Calculated properties

2H-tungsten(IV) selenide | DFT (LDA) | effective mass of electrons: 0.53 m0
ordered Ba0.5Ca0.5FBr (R3m) | DFT-PBEsol | effective mass of electrons: 0.43 m0
ordered ZnCl1.5Br0.5 (P-6m2) | DFT-PBEsol | effective mass of electrons: 0.22 m0
ordered Si0.25Ge0.75O2 (C2), +2% uniaxial strain along [010], other dimensions held | DFT-PBE | effective mass of electrons: 0.51 m0
KCaZrNbO6 (F-43m) | RPBE | effective mass of electrons: 0.49 m0
LiHNb2O6 (R3) | AM05 | effective mass of electrons: 1.74 m0
TiSiC2 (P3m1), -1.5% biaxial strain in the (0001) plane | optB88-vdW (remark: doubtful) | effective mass of electrons: 0.95 m0
spinel CdAl2O4 (Fd-3m) | DFT-PBEsol | effective mass of electrons: 0.30 m0
ordered Al0.5Ga0.5P0.75As0.25 (Pm) | PBE+D3 (remark: doubtful) | effective mass of electrons: 0.30 m0
KInP2S7 (C2), -0.75% biaxial strain in the (001) plane | DFT (LDA) | effective mass of electrons: 1.23 m0
wurtzite cadmium monosulfide (P63mc) | DFT-PBE | effective mass of electrons: 0.12 m0; vs expt.: electron mass = 0.2 m_e (0 K)
In4TeSeS2 (P3m1) | PBE+D3 (remark: doubtful: the gap is so narrow that the bands may be inverted) | effective mass of electrons: 0.07 m0
ScCu2InO4 (P2/m), +1% biaxial strain in the (001) plane | DFT-PBE | effective mass of electrons: 0.67 m0
Li4YNbN4 (P2/m) | DFT-PBE (remark: doubtful) | effective mass of electrons: 0.60 m0
cubic caesium silver bismuth bromide | DFT-PBEsol | effective mass of electrons: 0.28 m0
ordered Cd0.25Mg0.5Zn0.25S0.75Se0.25 (Cm), -1.2% biaxial strain in the (001) plane | DFT (LDA) | effective mass of electrons: 0.17 m0
Sc4HfGeSi2O14 (Cm), on the lattice of In4HfGeSi2O14 | rSCAN | effective mass of electrons: 2.23 m0
SnGe2N4 (Pm), -0.75% uniaxial strain along [100] | DFT-PBE | effective mass of electrons: 0.18 m0
zinc silicon nitride (R3m) | DFT-PBEsol | effective mass of electrons: 0.23 m0
KLaTi2O6 (Amm2), +2.4% shear strain between [001] and [100] | DFT-PBE | effective mass of electrons: 1.00 m0
Al2CS (R3m) | DFT (LDA) | effective mass of electrons: 0.32 m0
ordered Ba0.5Sr0.5ZrO3 (P4/mmm), +3.6% biaxial strain in the (001) plane | DFT-PBEsol | effective mass of electrons: 0.51 m0
hafnium(IV) oxide (Pca21), +1.6% uniaxial strain along [010], other dimensions held | DFT-PBEsol | effective mass of electrons: 1.79 m0
InGe2SbS5, 2D sheet | GLLB-SC | effective mass of electrons: 0.24 m0